Simulation summary

DFT-r2SCAN run on tetragonal Cu2IrCoHf2Sc2 (space group P-4m2), (100)-plane biaxial strain: +4.5% finished: atomic volume = 17.1 Å³ per atom
DFT-r2SCAN run on Sn7C (space group Pm) finished: atomic volume = 29.7 Å³ per atom
DFT-HSE06 run on Hf5C4S (space group R-3m) finished: atomic volume = 13.5 Å³ per atom
PET-OMat-S+D3(BJ) (machine-learned potential) run on trigonal Hf2CN4 (space group P-3m1) finished: atomic volume = 12.2 Å³ per atom